First-principles data

At the r2SCAN level, BiSbIn2S6 (space group Pm) shows an electron band mass of 0.32 m₀.
According to HSE06, trigonal Ga5InAs3Sb3 (space group No. 156) (remark: doubtful: the gap is so narrow that the bands may be inverted) has an electron band mass of 0.03 m₀.
According to PBEsol, Mg3SnSe4 (space group I-42m) (remark: doubtful) has an electron band mass of 0.57 m₀.
According to LDA, monoclinic Ga2Te2S3 (space group No. 12) has an electron band mass of 0.26 m₀.
According to PBEsol, monoclinic sodium strontium actinium selenide NaSr2AcSe4 (space group No. 10) has an electron band mass of 0.43 m₀.
At the mBEEF level, cubic scandium palladium arsenide ScPdAs (space group No. 216) (remark: doubtful) shows an electron band mass of 0.51 m₀.
At the TPSS level, monoclinic HgLi2SiSSe3 (space group No. 8) shows an electron band mass of 0.20 m₀.
At the r2SCAN-L level, rhombohedral calcium lanthanum tantalum oxide Ca2LaTaO6 (space group No. 148) shows an electron band mass of 0.83 m₀.
At the LDA level, tetragonal beryllium zinc sulfide BeZn3S4 (space group No. 115) shows an electron band mass of 0.21 m₀.
According to HSE06+D3(BJ), InAsS3 (space group Cmc21) has an electron band mass of 0.39 m₀.
According to LDA, rhombohedral sodium osmium fluoride NaOsF6 (space group No. 166) has an electron band mass of 3.59 m₀.
At the r2SCAN level, tetragonal Ca4RbP2As (space group No. 123) shows an electron band mass of 0.53 m₀.
At the PBEsol level, Li2Cd2PAs (space group R3m) (remark: doubtful: the gap is so narrow that the bands may be inverted) shows an electron band mass of 0.03 m₀.
At the PBEsol level, tetragonal ordered CsCaSb0.25P0.25As0.5 (space group No. 107) shows an electron band mass of 0.23 m₀.
At the r2SCAN+D3(BJ) level, tetragonal rubidium gold iodide Rb3AuI2 (space group No. 139) shows an electron band mass of 0.60 m₀.
According to PBEsol, ZnHg2O3 (space group Cc) (remark: doubtful) has an electron band mass of 0.40 m₀.
According to PBEsol, tetragonal BiAgOSe (space group No. 129) has an electron band mass of 0.15 m₀.
According to vdW-DF-C09, cubic intermetallic NaBaBi (space group No. 216) has an electron band mass of 0.15 m₀.
At the r2SCAN level, Rh4Bi4Se3S (space group R3) shows an electron band mass of 0.37 m₀.
According to PBEsol, monoclinic Ga2AlNO7 (space group No. 8) (remark: doubtful) has an electron band mass of 7.12 m₀.
At the mBJ level, tetragonal SnGa4As2Se (space group No. 121) shows an electron band mass of 0.07 m₀.
At the vdW-DF2 level, monoclinic Ga2InBAsP3 (space group No. 8) shows an electron band mass of 0.16 m₀.
At the AM05 level, rhombohedral Zn3CaSe3Te (space group No. 160) shows an electron band mass of 0.13 m₀.
At the SCAN+rVV10 level, monoclinic CdGe2Cl6 (space group No. 12) shows an electron band mass of 0.67 m₀.
At the PBEsol level, monoclinic SnCsF2Br (space group No. 8) (remark: doubtful) shows an electron band mass of 0.93 m₀.
At the PBEsol level, PbTl2Se2O8 (space group R-3m) shows an electron band mass of 0.60 m₀.
At the r2SCAN level, rhombohedral potassium rhodium sulfide KRhS2 (space group No. 166) shows an electron band mass of 0.43 m₀.
At the r2SCAN level, monoclinic AlAgSeS (space group No. 9) shows an electron band mass of 0.20 m₀.
At the r2SCAN level, Rb2GaH5 (space group I4mm) shows an electron band mass of 0.79 m₀.
According to r2SCAN+D3(BJ)-ATM, orthorhombic ordered NaCuS0.5Se0.5 (space group No. 38) has an electron band mass of 0.31 m₀.
At the LDA level, orthorhombic barium lead fluoride Ba2PbF6 (space group No. 71) shows an electron band mass of 0.94 m₀.
According to rVV10, Ba4CaS5 (space group I4/mmm) (remark: doubtful) has an electron band mass of 0.46 m₀.